First-principles data

Formula; Symmetry; Case; Method; Result
BaLa3In2; Pmc2_1; substitutional Pb on the In site (10-fold site), site fraction 1/8; r2SCAN meta-GGA; density of states N(E) averaged over approximately EF ± 0.4 eV 0.973 states/eV per atom
SrPd4Al8; C2/m; -; OFR2; density of states N(E) averaged over approximately EF ± 0.4 eV 0.288 states/eV per atom
A15 Ta3Au; Pm-3n; V substituting for Ta, 1 in 24; HISS; "density of states N(E) averaged over approximately EF ± 0.4 eV 0.708 states/eV per atom; electron spin polarization in an energy window around EF 1.26 %; M_tot per cell 5.589 Bohr magnetons; largest local spin magnetic moment μ_spin 2.110 Bohr magnetons"
Zr3Ti4As4; Immm; neutral Ti antisite on the As site (9-fold site), 33-atom supercell; DFT (PBEsol); density of states N(E) averaged over approximately EF ± 0.4 eV 0.735 states/eV per atom
BaAg2Sn2; I4/mmm; substitutional Ca on the Ba site, site fraction 1/5; HSE06 hybrid DFT; density of states N(E) averaged over approximately EF ± 0.4 eV 0.324 states/eV per atom
Pd2Sb; Cc; substitutional As on the Sb site (9-fold site), site fraction 1/12; DFT (PBEsol); density of states N(E) averaged over approximately EF ± 0.4 eV 0.291 states/eV per atom
ZrTiPd; P4/nmm; Hf substituting for Zr, 1 in 8; TASK; density of states N(E) averaged over approximately EF ± 0.4 eV 0.672 states/eV per atom
BaRh2GaAs; I4mm; substitutional Al on the Ga site, site fraction 1/5; r²SCAN+SOC; density of states N(E) averaged over approximately EF ± 0.4 eV 0.324 states/eV per atom
Ca2Pd4SnSi3; P-4m2; substitutional In on the Sn site, site fraction 1/4; DFT (PBEsol); density of states N(E) averaged over approximately EF ± 0.4 eV 0.471 states/eV per atom
TiNb2; I4/mmm; neutral Nb antisite on the Ti site, 27-atom supercell; AM05; density of states N(E) averaged over approximately EF ± 0.4 eV 1.566 states/eV per atom
CaMg4Au2; P4_2/mnm; substitutional Na on the Ca site, site fraction 1/4; TM; density of states N(E) averaged over approximately EF ± 0.4 eV 0.385 states/eV per atom
RuPdGaAl; F-43m; Ni substituting for Al, 12.5% Ni; DFT (PBEsol); density of states N(E) averaged over approximately EF ± 0.4 eV 0.415 states/eV per atom